Calculated properties

Crystal  Symmetry  Case  Functional  Result
Al2As3Ga2Sb  Cmm2  -  DFT-HSE06  calculated widest gap near the Fermi level 1.149 eV; calculated gap between filled and empty levels 1.149 eV
strontium zinc bismuth antimonide SrZnBiSb  I4/mmm  (100) surface plane, 4.5 Å film  PET-OMat-S (machine-learned potential)  surface energy 0.40 J/m²